DFT results

In8SeS7 (space group Pm), As substituting for S (site 4 of 7), 1 in 14
functional: DFT (r2SCAN)
substitution energy: 2.06 eV

MAX-phase Mo₂GaC, Au at the Mo position, 1 in 16
functional: PET-MAD-S 1.6 (machine-learned potential)
substitution energy: 1.43 eV

AuInBi (space group P3m1), Sn at the In position (site 1 of 3), 1 in 12
functional: optB88-vdW
remark: doubtful: it includes the strain energy of another functional's geometry
substitution energy: 0.18 eV

IrGe₄ (space group P3₁21), As at the Ge position (site 2 of 3), 1 in 24
functional: hybrid DFT (HSE06)
substitution energy: -0.23 eV

palladium silicide (Pd₂Si) (space group P31m), Ga at the Pd position (11-fold site), 1 in 18
functional: DFT (r2SCAN)
remark: doubtful: it includes the strain energy of another functional's geometry
substitution energy: 1.34 eV

MgAl₂Se₄ (space group I4̄), As at the Se position, 1 in 20
functional: hybrid DFT (HSE06)
remark: doubtful: it includes the strain energy of another functional's geometry
substitution energy: 2.17 eV

La3Ga4Cl (space group I4/mcm), Se substituting for Cl, 1 in 4
functional: DFT (r2SCAN)
substitution energy: -0.20 eV

Sc₆As₂Te₃Se (space group P1̄), I at the Te position (site 1 of 2), 1 in 9
functional: PET-OMAD-S (machine-learned potential)
substitution energy: 0.76 eV

SiGe (space group Pmm2), P substituting for Si (site 3 of 5), 1 in 16
functional: DFT (r2SCAN)
substitution energy: 0.60 eV

Mg₂TiSiN₄ (space group Pmn2₁), As at the N position (site 1 of 3), 1 in 16
functional: AM05
remark: doubtful: it includes the strain energy of another functional's geometry
substitution energy: 4.26 eV

ordered Ge₀.₅Si₂.₅C (space group P3m1), S at the C position (next to 4 Si), 1 in 8
functional: hybrid DFT (HSE06)
remark: doubtful: it includes the strain energy of another functional's geometry
substitution energy: -0.80 eV

hcp aluminum, substitutional Cu atom, 1 in 36
functional: DFT (PBEsol)
substitution energy: -0.01 eV

CaRhIn4 (space group Pmma), Zn substituting for In (next to 2 Ca, 8 In and 2 Rh), 1 in 16
functional: r²SCAN+rVV10+SOC
remark: doubtful: it includes the strain energy of another functional's geometry
substitution energy: 0.31 eV

BiRuF₆ (space group R3̄), Sn at the Ru position, 1 in 4
functional: hybrid DFT (HSE06)
remark: doubtful: it includes the strain energy of another functional's geometry
substitution energy: -1.02 eV

Pb₄SnS₃Se₂ (space group Imm2), Bi at the Pb position (site 4 of 4), 1 in 12
functional: r²SCAN+SOC
remark: doubtful: it includes the strain energy of another functional's geometry
substitution energy: 0.91 eV

In4Ga2AsSb5 (space group P3m1), Hg substituting for In (site 2 of 4), 1 in 12
functional: DFT-LDA
substitution energy: 0.63 eV

Y₄AsSe₃ (space group Pm3̄m), P at the Se position, 1 in 12
functional: r²SCAN+SOC
remark: doubtful: it includes the strain energy of another functional's geometry
substitution energy: -0.25 eV

Ba3V2O8 (space group R-3m), Rb substituting for Ba (6-fold site), 1 in 6
functional: r²SCAN+rVV10
substitution energy: 5.68 eV

ordered Ta₀.₅Nb₁.₅O₅ (space group P1), S at the O position (site 2 of 10), 1 in 20
functional: hybrid DFT (HSE06)
remark: doubtful: it includes the strain energy of another functional's geometry
substitution energy: 4.19 eV

β′-Mg₉Si₅, Ge at the Si position (site 2 of 3), 1 in 10
functional: DFT (PBEsol)
substitution energy: -0.30 eV

Fe₃Co₃PdNi₉ (space group Pm), Ag at the Co position (next to 1 Co, 2 Fe, 7 Ni and 2 Pd), 1 in 6
functional: DFT (r2SCAN)
substitution energy: 0.96 eV

ordered Hf₀.₆Ti₀.₄N (space group I4/mmm), Ta at the Hf position (site 2 of 2), 1 in 15
functional: hybrid DFT (HSE06)
remark: doubtful: it includes the strain energy of another functional's geometry
substitution energy: 1.37 eV

beta-WB (space group Cmcm), Ti substituting for W, 1 in 14
functional: DFT (PBEsol)
substitution energy: -2.05 eV

anti-CdI2-type dititanium oxide, P at the O position, 1 in 9
functional: DFT (r2SCAN)
substitution energy: 5.08 eV

Y₈CGe₃Te₄ (space group R3̄m), As at the Ge position, 1 in 6
functional: PET-OMAD-S (machine-learned potential)
substitution energy: -1.59 eV

Nb₅WC₂N₄ (space group P3m1), P at the N position (site 4 of 4), 1 in 16
functional: r²SCAN+SOC
substitution energy: 3.01 eV

Bi3SbSe3Te3 (space group Cm), Sn substituting for Bi (site 1 of 3), 1 in 12
functional: SCAN
remark: doubtful: it includes the strain energy of another functional's geometry
substitution energy: 0.26 eV

Rh4Sn3As (space group Pm), Pt substituting for Rh (next to 1 As, 2 Rh and 5 Sn), 1 in 16
functional: DFT (r2SCAN)
substitution energy: -0.24 eV

RhPd₂Cu₅ (space group Fmmm), Ru at the Rh position, 1 in 4
functional: DFT (r2SCAN)
substitution energy: 0.89 eV

SrI2-type europium(II) iodide, Te at the I position (3-fold site), 1 in 16
functional: DFT (PBEsol)
substitution energy: 1.15 eV

Hf₂PdCu (space group P4/mmm), Sc at the Hf position, 1 in 16
functional: MACE-MPA-0 (machine-learned potential)
substitution energy: -0.44 eV

CuGa3As2Se2 (space group P-4m2), Bi substituting for As, 1 in 8
functional: optB88-vdW
remark: doubtful: it includes the strain energy of another functional's geometry
substitution energy: 1.19 eV